At the r²SCAN+rVV10 level, rhombohedral PdCoO2(01-12) on scheelite-type calcium tungstate (112) shows a closest atomic contact across the interface of 1.85 Å and a dipole potential step across the interface of 0.194 eV. At the r²SCAN+rVV10 level, Pnma ZrGe(110) on I-42d CuBSe2(101) shows a closest atomic contact across the interface of 2.33 Å and a dipole potential step across the interface of -0.103 eV. According to r²SCAN+rVV10, cubic LaPd3(110) on rhombohedral barium titanate (11-20) has a closest atomic contact across the interface of 2.52 Å and a dipole potential step across the interface of -0.0591 eV. According to r²SCAN+rVV10, hexagonal yttrium diboride (11-20) on trigonal ThCu2P2(10-11) has a closest atomic contact across the interface of 2.01 Å and a dipole potential step across the interface of -0.546 eV. At the r²SCAN+rVV10 level, 3C-Ag(100) on tetragonal barium calcium tungstate (001) shows a closest atomic contact across the interface of 2.54 Å and a dipole potential step across the interface of 1.37 eV. At the r²SCAN+rVV10 level, cubic ruthenium aluminide (100) on monoclinic AlGa3N4(010) [wurtzite (11-20)] shows a closest atomic contact across the interface of 1.98 Å and a dipole potential step across the interface of -0.0166 eV. According to r²SCAN+rVV10, F-43m AlP(110) on Im-3 IrSb3(110) has a closest atomic contact across the interface of 2.38 Å. At the r²SCAN+rVV10 level, hexagonal strontium(10-11) on cubic cesium lead bromide (100) shows a closest atomic contact across the interface of 3.00 Å. According to r²SCAN+rVV10, calcium ferrite-type strontium indate (001) on cubic boron phosphide (100) has a closest atomic contact across the interface of 1.48 Å and a dipole potential step across the interface of -1.89 eV. According to r²SCAN+rVV10, CrSi2-type niobium digermanide (10-10) on tetragonal magnesium fluoride (110) has a closest atomic contact across the interface of 2.11 Å and a dipole potential step across the interface of -0.0148 eV. At the r²SCAN+rVV10 level, Co2Si-type dinickel germanide (001) on tetragonal tribarium silicate (112) shows a closest atomic contact across the interface of 1.89 Å and a dipole potential step across the interface of 2.74 eV. At the r²SCAN+rVV10 level, body-centered cubic tungsten(100) on triclinic HZO(001) [baddeleyite (001)] shows a closest atomic contact across the interface of 1.90 Å and a dipole potential step across the interface of -0.256 eV.